γ-MgH₂ / r2SCAN+SOC / valence-band spin-splitting energy 0.00 meV / spin-splitting parameter α of the valence band 0.00 eV Å / magnitude of the conduction-band spin splitting 0.00 meV / conduction-band spin-splitting coefficient α 0.00 eV Å
Y₆MoO₁₂ (space group R3̄) / r2SCAN+SOC / valence-band spin-splitting energy 0.00 meV / spin-splitting parameter α of the valence band 0.00 eV Å / magnitude of the conduction-band spin splitting 0.00 meV / conduction-band spin-splitting coefficient α 0.00 eV Å
NaAcOsO₆ (space group P312) / r2SCAN+SOC / valence-band spin-splitting energy 80 meV / magnitude of the conduction-band spin splitting 3 meV / conduction-band spin-splitting coefficient α 0.10 eV Å
BaPtO2 (space group Cmcm) / r2SCAN+SOC / valence-band spin-splitting energy 0.00 meV / spin-splitting parameter α of the valence band 0.00 eV Å / magnitude of the conduction-band spin splitting 0.00 meV / conduction-band spin-splitting coefficient α 0.00 eV Å